Computed values

formula	symmetry	system	functional	remark	result
isolated neutral Kr–Cd atom pair	-	lowest state identified, atoms colliding head-on, vs. initial relative kinetic energy	scalar-relativistic r2SCAN	not checked against measurements	r_min at 1000 eV 0.671 angstrom; r_min at 3000 eV 0.4734 angstrom
surface reaction cyclo[CH₂CH₂CH₂CH₂CH₂CH₂]* → cyclo[CH₂CH₂CH₂CH₂CH₂CH]* + H* over the Al-terminated (110) plane of Al₃Ti	-	-	r2SCAN+rVV10//rev-vdW-DF2	the same calculation in rev-vdW-DF2 missed its lab check	activation barrier relative to the adsorbed reactant 1.70 eV; apparent activation energy relative to the gas-phase reactant 1.31 eV
gaseous SiMe3(nBu)	-	name: butyltrimethylsilane	binary-encounter-Bethe (BEB) theory on Hartree-Fock orbitals with an ωB97M-V threshold	not checked against measurements	electron-impact total ionization cross section (TICS) at 70 eV 22.6 Å²; electron-impact total ionization cross section (TICS) at 100 eV 21.9 Å²; electron-impact total ionization cross section (TICS) at 200 eV 17.1 Å²; electron-impact total ionization cross section (TICS) at 500 eV 9.93 Å²; electron-impact total ionization cross section (TICS) at 1000 eV 5.98 Å²
bixbyite In2O3	Ia-3	K migration by the interstitial mechanism, path: the lowest for long-range travel, charge +1	DFT (PBEsol)	a rival form or path lies close; not checked against measurements	volume of migration, defined as +∂Em/∂p 3.0 Å^3; lowest slope of migration energy vs. tensile biaxial strain in the (001) plane among hop orientations -95 meV/%; dE_m/dε for in-plane biaxial strain, (001) plane (ε > 0 in tension, max. over orientations) 20 meV/%; (∂Em/∂ε)_min over orientations, uniaxial stress along [110], tension positive -32 meV/%; max. dE_m/dε over orientations (uniaxial stress ∥ [110], tensile ε > 0) 42 meV/%
the first transition state in the aqueous cleavage of the Si-Ge bond of Si(GeH3)(OH)2-GeH3 (a cluster model of SiGe) by water (helped by HF)	-	3 further explicit waters, etchant at 1 mol/L, direct path with no adduct; at this point: Si-O forms, Si-Ge breaks and H transfer	B3LYP-D4/C-PCM	-	Si–Ge distance to the leaving group 3.016 angstrom; magnitude of the imaginary vibrational frequency 94 1/cm; forming Si–O bond distance 1.723 angstrom; angle between the forming bond and the leaving-group bond 176 deg
amorphous In-Ga-Zn oxide (In:Ga:Zn = 1:1:4)	-	O atom (bonded to 1 Ga and 3 Zn; 2.81 Å from the defect) at an O vacancy holding one H (charge -1; as H on metal; the missing O was bonded to 4 Zn; nearest metals Zn at 1.1 Å, Zn at 1.6 Å, Zn at 2.2 Å, Zn at 3.2 Å and Zn at 3.3 Å)	DFT (r2SCAN)	such values missed their lab check; a learned potential made the glass; metals trap two of the electrons, and in HSE06 such forms are almost never as stable as charge +1; includes a lasting rearrangement of the glass	¹⁷O quadrupole coupling C_Q (eQV_zz/h) -1.88 MHz; EFG tensor asymmetry 0.79
amorphous SiO₂ with 4.1 OH/nm²	-	reaction O-H* + Ru(tmm)(CO)3 → O-Ru(CO)3(tmm·H)* (Ru(tmm)(CO)3 = tricarbonyl(trimethylenemethane)ruthenium) at a full inhibitor layer of (3-aminopropyl)triethoxysilane (bound by APTES + H* → SiC7H18NO2* + C2H6O; 1.4 per nm²), 1.45 nm² surface unit cell, gas-phase pressure of 10 Pa	transition-state theory on r2SCAN+rVV10	not checked against measurements; an unconfirmed saddle; one patch of a glass that a learned potential made; the product can fall back, so it assumes a further step that takes 1 s; the slab has a lower form; with estimated vibrations	log₁₀ of the net reaction rate per surface site (s⁻¹) at 150 °C, side reactions ignored -18.8; log₁₀ of the net reaction rate per surface site (s⁻¹) at 250 °C, side reactions ignored -17.9; log₁₀ of the net reaction rate per surface site (s⁻¹) at 350 °C, side reactions ignored -17.3
Ir(acac)3 adsorbed on Ir(111) precovered with 3.7 NH per nm²	-	1.61 nm² cell, acac: acetylacetonate	rev-vdW-DF2	this method missed its lab check on clean surfaces; the search may have missed a lower arrangement of the layer	adsorption energy (negative values indicate binding) -1.18 eV
aqueous conversion of [WO3(H2SiO4)(H2O)]²⁻ (octahedral, singlet, ligand bound by 2 O, protonated at O ×2) to [WO2(H3SiO4)(OH)3]²⁻ (octahedral, singlet, ligand bound by 1 O, protonated at O ×3)	-	balanced by liquid water; ligand, in any protonation state: silicate	ωB97M-V/SMD//B3LYP-D4 with 12 explicit outer waters and a learned potential's vibrations	not checked against measurements; unsure by about 10 kJ/mol	ΔG° at 25 °C 15.0 kJ mol⁻¹
amorphous TiO₂ with 4.1 OH/nm²	-	reaction OH* + AcOH → OAc* + H2O (AcOH = acetic acid), 1.46 nm² surface unit cell	ωB97M-V//r2SCAN+rVV10	not checked against measurements; one patch of a glass that a learned potential made	reaction energy before product desorption, relative to the separated reactants -1.22 eV; ΔE, separated reactants → separated products -0.74 eV; desorption energy of the gaseous by-product 0.48 eV
polar orthorhombic (Pca21) Hf0.25Zr0.75O2 with Sc on 6.25% of the cation sites and compensating vacancies on 1.56% of the O sites	-	stress-free, one quasi-random Zr23Hf7Sc2O63 cell	r2SCAN+rVV10	-	Q_Bader(Sc), mean 2.12 e; Q_Bader(Zr), mean 2.69 e; Q_Bader(Hf), mean 2.72 e; Q_Bader(O), mean -1.35 e
the aqueous cleavage of the Si-O bond of Si(CH3)(OH)2-OSiH3 (a cluster model of a low-k organosilicate) by NH3	-	3 further explicit waters, etchant at 1 mol/L, associative path	LC-ωPBE-D3(BJ)/SMD//B3LYP-D4	this method missed its lab check	ΔG of the reactant complex vs. separated reactants (25 °C) 27.3 kJ mol⁻¹; Gibbs free energy of the first transition state (Si-N bond formation) relative to the separated reactants at 25 °C 63.9 kJ mol⁻¹; relative Gibbs energy of the intermediate adduct (25 °C, separated reactants taken as zero) 56.7 kJ mol⁻¹; G_rel(TS2) at 25 °C (Si–O bond rupture, isolated reactants = 0) 112.4 kJ mol⁻¹; product-complex free energy at 25 °C, referenced to the free reactants 82.7 kJ mol⁻¹
gas-phase reaction AlCl3(NH2Me) → AlCl3 + MeNH2	-	-	ωB97M-V//PBE0-D3(BJ)	this method missed its lab check	BDE at 298 K 173.1 kJ mol⁻¹; ΔG_rxn at 298 K and 1 bar 127 kJ mol⁻¹; ΔG_rxn at 500 K and 1 bar 94 kJ mol⁻¹; ΔG_rxn at 700 K and 1 bar 62 kJ mol⁻¹
a-InGaZnO₄ (low density, 5.24 g/cc)	-	Zn atom (bonded to 5 O; 3.41 Å from the defect) at an O vacancy (charge +2; the missing O was bonded to 1 In, 1 Ga and 2 Zn; nearest metals In at 2.3 Å, Zn at 2.4 Å, Zn at 2.5 Å, Ga at 2.8 Å and Zn at 3.4 Å)	HSE06 on r2SCAN geometries	such values missed their lab check; a learned potential made the glass; the sign means little, as η is near 1	⁶⁷Zn quadrupolar coupling constant C_Q 18.0 MHz
clean 2×1 Si(001) with all top-layer sites occupied by germanium	-	reaction Sb (second layer) + Ge (top layer) → Sb (top layer) + Ge (second layer) (direct exchange between the top two layers; the two bonded atoms swap places directly, with no adatom or vacancy to help), surface cell area 2.36 nm²	r2SCAN+rVV10	-	zero-point vibrational energy correction to the barrier height -0.03 eV; change in the calculated reaction energy on including ZPE 0.01 eV
O vacancy near the interface of SiO₂ on a Si₀.₇₅Ge₀.₂₅(001) layer strained to the Si lattice	-	0.9 Å into the Si0.75Ge0.25 from interface 1, total charge 0, reaction: Si-Si + HF → Si-F + H-Si	r2SCAN + transition-state theory with a kT/h prefactor	one path at one site in one model; not checked against measurements	zero-point-corrected log10 of the reverse reaction rate in s⁻¹ at 125 °C -17.4; zero-point-corrected log10 of the reverse reaction rate in s⁻¹ at 400 °C -4.8
the gas-phase dissociation GeCl2(NCMe) → GeCl2 + MeCN	-	NCMe: acetonitrile	B2GP-PLYP-D3(BJ)//ωB97X-D3(BJ)	not checked against measurements	bond cleavage energy at 0 K 0.50 eV
the reaction CCCH(O)O* → HCOO* + C2* on Mo(321)	-	-	RPBE//rev-vdW-DF2	not checked against measurements	reaction energy E_rxn, non-interacting separate adsorbates -0.97 eV
gas-phase reaction TaF5 + H2 → TaHF4 + HF	-	-	PBE0-D3(BJ)	not checked against measurements	enthalpy of reaction at 298 K 152.5 kJ mol⁻¹; entropy of reaction at 298 K and 1 bar 33 J/(mol K)
AlSb	F-43m	H on Sb's site, charge -2, H relaxed off the site, like an interstitial beside a vacancy, no free-carrier scattering, 1e20 defects/cm³	HSE06 (partly with r2SCAN force constants) + T-matrix and Boltzmann transport	the same calculation in r2SCAN missed its lab check on dopants that give free carriers; the defect's scattering is probably a little low; from a small supercell, whose images affect the defect strongly; rough, as an atom is too loosely held to be harmonic	lattice thermal conductivity (LTC) at T = 200 K 8.73 W/(m·K); lattice thermal conductivity (LTC) at T = 400 K 6.95 W/(m·K); lattice thermal conductivity (LTC) at T = 600 K 5.83 W/(m·K)
self-trapped holes (a peroxide at charge +2) in amorphous In-Ga-Zn oxide (In:Ga:Zn = 2:1:1)	-	on atoms within a few Å of an O site at the top of the valence band, originally bonded to Ga at 1.84 Å, Zn at 1.87 Å, Zn at 1.89 Å	HSE06 (relaxed in HSE06)	a learned potential made the glass; not checked against measurements, and a related check on crystals missed; one site in one model	charge-state transition level (+2/0) under the CBM 1.31 eV; charge-state transition level (+2/+1) under the CBM 1.13 eV; charge-state transition level (+1/0) under the CBM 1.48 eV; charge-state transition level (+2/0) referenced to the VBM 0.88 eV; charge-state transition level (+2/+1) referenced to the VBM 1.06 eV; charge-state transition level (+1/0) referenced to the VBM 0.71 eV
isolated neutral He–Br atom pair	-	lowest-lying state found, measured from the free-atom dissociation limit	scalar-relativistic PBE0	not checked against measurements	interaction potential at an internuclear distance of 0.07 Å 8451.9 eV; interaction potential at an internuclear distance of 0.1 Å 4951.9 eV; interaction potential at an internuclear distance of 0.125 Å 3448.3 eV; interaction potential at an internuclear distance of 0.15 Å 2504.9 eV; interaction potential at an internuclear distance of 0.2 Å 1432.3 eV; interaction potential at an internuclear distance of 0.25 Å 890.7 eV
polar orthorhombic (Pca21) Hf0.5Zr0.5O2 with La on 6.25% of the cation sites, compensating vacancies on 1.56% of the O sites and uncompensated vacancies on 3.12% of the O sites	-	stress-free, one quasi-random Hf15Zr15La2O61 cell, single domain, axis 1 the long one and 3 along the polarization as counted from fluorite	hybrid DFT (HSE06)	not checked against measurements	elastic constant C44 88 GPa; elastic constant C55 74 GPa; elastic constant C66 107 GPa
amorphous In-Ga-Zn oxide (In:Ga:Zn = 2:1:3)	-	O atom (bonded to 3 In; to 3 In and 1 Zn without the defect; 2.41 Å from the defect) at an O vacancy holding one H (charge -1; as H on metal; the missing O was bonded to 1 In, 2 Ga and 1 Zn; nearest metals Ga at 1.3 Å, In at 1.7 Å, Zn at 2.7 Å, Ga at 3.1 Å and Zn at 3.3 Å)	LAK on r2SCAN geometries	such values missed their lab check; a learned potential made the glass; metals trap two of the electrons, and in HSE06 such forms are almost never as stable as charge +1; the sign means little, as η is near 1	¹⁷O quadrupole coupling C_Q (eQV_zz/h) -3.85 MHz
gas-phase dissociative ionization e⁻ + Nb(NtBu)Cl2 → Nb(NtBu)Cl⁺ + Cl + 2 e⁻	-	-	PBE0-D3(BJ)//ωB97X-D3(BJ)	not checked against measurements	thermochemical onset at 0 K 11.69 eV
surface reaction SiClCH₂CHCH₂(a) → CH₂CHCH₂(a) + SiCl(a) over Si-terminated PtSi(011) (axes b < a < c)	-	-	harmonic transition-state theory on RPBE//rev-vdW-DF2	the barrier may be far too high, as the path may not begin at the reactant's lowest pose	log10(kf/s⁻¹) at 200 °C 7.8; log10(kf/s⁻¹) at 300 °C 9.0; log10(kf/s⁻¹) at 400 °C 9.7; log₁₀(k_−1/s⁻¹), reverse step, per site with θ = 1 for each reacting adsorbate, T = 300 °C 10.6
In4AsP3	P-43m	Cl on P's site, an ordered alloy	G0W0 from r2SCAN + r2SCAN+rVV10 relaxation energies	not converged with the cell's size; not checked against measurements	charge-state transition level (+2/0) referenced to the VBM 1.01 eV
BF₃ adsorbed on bare Ti-terminated TiN(111)	-	non-dissociative adsorption, θ = 1.08 nm⁻²	vdW-DF2	-	minimum B-Ti distance between adsorbate B and surface Ti 2.49 angstrom
non-crystalline Ga₂O₃	-	Ga atom (with a share of the trapped electrons; neighbours O at 1.87, 1.90 and 1.93 Å; nearest metal Ga at 2.46 Å; 1.66 Å from the defect) at an O vacancy (charge 0; the missing O was bonded to 3 Ga; nearest metals Ga at 1.7 Å, Ga at 1.9 Å, Ga at 3.1 Å, Ga at 3.2 Å and Ga at 3.7 Å)	LAK on r2SCAN geometries	such values missed their lab check; a learned potential made the glass; includes a lasting rearrangement of the glass; the sign means little, as η is near 1	⁷¹Ga C_Q 14.4 MHz; EFG tensor asymmetry 0.92
ordered Hf₀.₅Zr₀.₅O₂	Pc	copper replacing hafnium, N↑ − N↓ equivalent to 3 μB at q = +2 and 4 μB at q = +1, higher-lying local minimum at q = +1	DFT (r2SCAN)	the same atoms are lower as another defect; one charge is never the lowest (negative U); a lower electronic state was found; one charge would lose its carrier to a band; such values missed their lab check	structural relaxation energy of the q = +1 state from the atomic positions of the q = +2 state 1.75 eV
theta-CuAl2	I4/mcm	Co on Al's site	DFT (r2SCAN)	not checked against measurements	lowest principal value of the force dipole tensor (positive when it dilates the crystal) -8.1 eV; second-largest principal component of the elastic dipole tensor (positive if the defect expands the lattice) -2.7 eV; maximum eigenvalue of the elastic dipole tensor Pij (positive = expansive) -1.7 eV
amorphous phase of In-Ga-Zn-O with 4:1:1 cation stoichiometry	-	O atom (bonded to 4 In; 3.74 Å from the defect) at interstitial H (charge -1; as H on metal; nearest metals In at 1.9 Å, In at 2.0 Å, Ga at 2.8 Å, In at 3.0 Å and In at 3.1 Å)	DFT (r2SCAN)	not checked against measurements; a learned potential made the glass; usually not the lowest form at this charge; without the cell's charged background, about 0.2 eV higher per unit of positive charge; with the core hole its sign may differ	initial-state O 1s core-level shift (CLS) from the mean O binding energy in the defect-free film -0.17 eV; initial-state chemical shift of the O 1s XPS binding energy from the same atom's defect-free value -0.08 eV